Calculated properties

DFT-HSE06 predicts that cubic BeCd₃Te₄ (space group No. 215) has a computed largest Eg near the Fermi energy of 2.032 eV and a computed ε(lowest unoccupied) − ε(highest occupied) of 2.032 eV.

DFT-r2SCAN predicts that orthorhombic K₂AgAuZrTe₄ (space group No. 21) has a hole eff. mass (directional harmonic avg.) of 0.732 m_e, a Hill shear modulus of 8.21 GPa, a polycrystalline Young's modulus (Hill) of 21.94 GPa, an energy of mixing ΔE_mix (reference states: K₂Ag₂ZrTe₄ and K₂Au₂ZrTe₄, both in space group C222) of 0.962 meV per atom, a VRH Poisson's ratio of 0.337 and a polycrystalline P-wave velocity of 2.484 km/s.

DFT-PBEsol gives TaMn2Ge (space group Fm-3m) an atomic volume of 13 Å3/atom.

DFT-HSE06 predicts that the (10-10) surface of ZrNi2Si (space group P63/mmc) (6.8 Å film) has a computed band gap of 0.0 eV.

DFT-PBEsol gives monoclinic FeTeSe (space group No. 10) a DOS within ~0.4 eV of EF of 0.429 states/eV per atom.

DFT (LDA) predicts that A15 Cr has a DOS within ~0.2 eV of EF of 0.708 states/eV per atom.

BEEF-vdW predicts that La3IrNi2Sn3 (space group P-62m) has a DOS within ~0.2 eV of EF of 0.469 states/eV per atom.

DFT (LDA) predicts that the tetragonal WCo₃Al₂(110) surface (space group No. 123) (7.7-Å-thick slab) has a work function of 5.0 eV.

DFT-r2SCAN predicts that the monoclinic Ta₂Mo₂C₃(001) surface (space group No. 12) (15.6-Å-thick slab) has an average nearest-neighbor distance of 2.098 Å, a slab thickness between the outermost nuclei of 13.82 Å and a shortest interatomic distance d_min of 1.971 Å.

DFT-PBEsol predicts that orthorhombic Cu₁₀Hg₄AlGa (space group No. 65) has a computed band gap of 0.0 eV.

HSE06+D3(BJ) gives triclinic In₄Ga₄Se₇Te (space group No. 1) a computed largest Eg near the Fermi energy of 0.671 eV and a computed ε(lowest unoccupied) − ε(highest occupied) of 0.671 eV.

WC predicts that V_Se× in monoclinic BaTeSe₂ (space group No. 15) (32-atom supercell, elemental reference states) (remark: doubtful: it includes the strain energy of another functional's geometry) has a defect formation enthalpy ΔHf of 0.8 eV.

DFT-r2SCAN gives a neutral Ba interstitial in Ba2ScIrO6 (space group Fm-3m) (30-atom cell) a max. displacement of host atoms of 0.615 Å.

vdW-DF gives Cd_In (next to 4 P) in monoclinic In₂Ga₂P₃As (space group No. 8) (1/8 substitution) (remark: doubtful: it includes the strain energy of another functional's geometry) a ΔE_sub of 0.7 eV.

DFT-PBEsol gives rhombohedral Cd₂Zn₂Se₃Te (space group No. 160) an electron effective mass m* of 0.06 m_e.

DFT-PBEsol predicts that V_Al× (site 2 of 4) in monoclinic Sc₃InAl₄N₈ (space group No. 8) (supercell size: 32 atoms) (remark: doubtful) has a net μ_spin per cell of 0.229 μB and a largest on-site spin moment of 0.067 μB.

PET-MAD-S 1.6 (machine-learned potential) gives the tetragonal NbPd₇(100) surface (space group No. 139) (5.9-Å-thick slab) an E_surf of 2.0 J/m².

DFT-PBEsol predicts that W_Ta (next to 3 Mo and 11 Ta) in rhombohedral Ta₆Mo (space group No. 166) (1/24 substitution) has a DOS within ~0.4 eV of EF of 1.129 states/eV per atom.

DFT-PBEsol gives IrRhPt4Al8 (space group P2/m) an E_f of -1.0 eV per atom.

MS0 gives S_N (next to 2 Fe) in monoclinic Ca₂FeN₂ (space group No. 12) (1/12 substitution) (remark: not the ground state; doubtful: it includes the strain energy of another functional's geometry) a ΔE_sub of -1.1 eV.

DFT-PBEsol predicts that Bi substituting for Te (next to 2 Cd and 2 Zn) in CdZn3Te4 (space group P-4m2) (1 in 16) (remark: doubtful) has a ΔE_sub of 1.7 eV.

DFT-r2SCAN gives the tetragonal Ti₈Ta(110) surface (space group No. 139) (6.1-Å-thick slab) a computed band gap of 0.0 eV.

r2SCAN+D3(BJ) gives rhombohedral SbAsP₆ (space group No. 146) an electron effective mass m* of 0.74 m_e.

DFT-HSE06 predicts that Cu_Ti× in orthorhombic TiNi₂CuAl₂ (space group No. 38) (24-atom supercell, elemental reference states) (remark: doubtful: it includes the strain energy of another functional's geometry) has a defect formation enthalpy ΔHf of -0.1 eV.

rev-vdW-DF2 gives the tetragonal CuZn₂Al(100) surface (space group No. 139) (3.8-Å-thick slab) (remark: doubtful: it includes the strain energy of another functional's geometry) an E_surf of 1.1 J/m².

TM predicts that W_La in orthorhombic La₂Cu₂O₅ (space group No. 55) (1/8 substitution) has a DOS within ~0.4 eV of EF of 0.201 states/eV per atom.

DFT-r2SCAN predicts that the cubic Ti₃Te(111) surface (space group No. 221) (14.1-Å-thick slab) has an average nearest-neighbor distance of 2.820 Å, a slab thickness between the outermost nuclei of 12.40 Å and a shortest interatomic distance d_min of 2.754 Å.

DFT-PBEsol gives Ga_Al (13-fold site) in tetragonal Co₃CuAl₄ (space group No. 123) (1/16 substitution) a ΔE_sub of 0.5 eV.

DFT-r2SCAN gives Al substituting for Be in NaBeP (space group P-6m2) (8.33% Al) a computed largest Eg near the Fermi energy of 0.861 eV and a computed ε(lowest unoccupied) − ε(highest occupied) of 0.000 eV.

optB88-vdW gives a neutral Hf interstitial in Hf3AlCN (space group P-3m1) (48-atom cell) a DOS within ~0.4 eV of EF of 0.352 states/eV per atom.

WC gives Cu3AgCd2Si2Te8 (space group C2) (remark: doubtful: it includes the strain energy of another functional's geometry) an E_f of 0.0 eV per atom.

DFT-PBEsol gives the (10-10) surface of ScPdP (space group P-62m) (5.7 Å film) an E_surf of 1.9 J/m².